{"formula": "MgIr4Al3", "sg": "Cmmm", "xc": "r2SCAN", "formation energy from the elements [eV/atom]": -0.95}
{"formula": "Na2GeWN4", "sg": "#31", "xc": "r2SCAN", "formation energy from the elements [eV/atom]": -0.48}
{"formula": "Y2Pt3", "sg": "Immm", "xc": "r2SCAN", "formation energy from the elements [eV/atom]": -1.24}
{"formula": "TlGeBr3", "sg": "R-3", "xc": "r2SCAN", "formation energy from the elements [eV/atom]": -0.74}
{"formula": "ordered Ba0.5Ca0.5", "sg": "#221", "xc": "r2SCAN", "formation energy from the elements [eV/atom]": 0.05}
{"formula": "palladium hydride", "sg": "#156", "xc": "r2SCAN", "formation energy from the elements [eV/atom]": -0.08}
{"formula": "RaPd2P2", "sg": "P4/mmm", "xc": "r2SCAN", "formation energy from the elements [eV/atom]": -0.84}
{"formula": "HfSiTe4", "sg": "Cmc21", "xc": "r²SCAN+rVV10", "formation energy from the elements [eV/atom]": -0.50}
{"formula": "Mg3GeS4", "sg": "#160", "xc": "HSE06", "formation energy from the elements [eV/atom]": -1.21}
{"formula": "K3BP2", "sg": "#71", "xc": "r²SCAN+rVV10", "formation energy from the elements [eV/atom]": -0.53}
{"formula": "Dy2InGe2", "sg": "#127", "xc": "r2SCAN", "formation energy from the elements [eV/atom]": -0.81}
{"formula": "Na2Be(N3)N", "sg": "#41", "xc": "r2SCAN", "formation energy from the elements [eV/atom]": -0.34}
{"formula": "Ac2Hf3O9", "sg": "Pmma", "xc": "r2SCAN", "formation energy from the elements [eV/atom]": -3.79}
{"formula": "Ac2NiPd", "sg": "#51", "xc": "r2SCAN", "formation energy from the elements [eV/atom]": -0.50}
{"formula": "MgCrHf2N4", "sg": "#119", "xc": "r2SCAN", "formation energy from the elements [eV/atom]": -1.51}
{"formula": "SrRuPdAs2", "sg": "#119", "xc": "r2SCAN", "formation energy from the elements [eV/atom]": -0.72}
{"formula": "BaPtC3", "sg": "#166", "xc": "r2SCAN", "formation energy from the elements [eV/atom]": -0.38}
{"formula": "Ba2Se2S", "sg": "I41md", "xc": "r²SCAN+rVV10", "formation energy from the elements [eV/atom]": -1.94}
{"formula": "CsLiO", "sg": "#62", "xc": "r2SCAN", "formation energy from the elements [eV/atom]": -1.50}
{"formula": "KBa3Ge4", "sg": "#25", "xc": "r2SCAN", "formation energy from the elements [eV/atom]": -0.59}
{"formula": "NaAuSe", "sg": "#63", "xc": "r2SCAN", "formation energy from the elements [eV/atom]": -0.72}
{"formula": "BaCu4Te3", "sg": "#63", "xc": "r2SCAN", "formation energy from the elements [eV/atom]": -0.51}
{"formula": "cubic rubidium selenide", "xc": "r²SCAN+rVV10", "formation energy from the elements [eV/atom]": -1.26}
{"formula": "CaLa2H4O2", "sg": "#44", "xc": "r2SCAN", "formation energy from the elements [eV/atom]": -1.80}
{"formula": "Zr3S2", "sg": "#189", "xc": "r2SCAN", "formation energy from the elements [eV/atom]": -1.24}
{"formula": "Li3Tl", "sg": "#225", "xc": "r2SCAN", "formation energy from the elements [eV/atom]": -0.26}
{"formula": "Nb2ZnC", "sg": "P63/mmc", "xc": "r2SCAN", "formation energy from the elements [eV/atom]": -0.43}
{"formula": "TiSnO4", "sg": "#119", "xc": "r2SCAN", "formation energy from the elements [eV/atom]": -2.52}
{"formula": "NHF6", "sg": "#121", "xc": "r²SCAN+rVV10", "formation energy from the elements [eV/atom]": -0.71}
{"formula": "ScTc3C", "sg": "Pm-3m", "xc": "r2SCAN", "formation energy from the elements [eV/atom]": -0.11}
{"formula": "Sn2BrF3", "sg": "P213", "xc": "r2SCAN", "formation energy from the elements [eV/atom]": -2.04}
{"formula": "NaPt2S3", "sg": "R-3m", "xc": "r²SCAN+rVV10", "formation energy from the elements [eV/atom]": -0.70}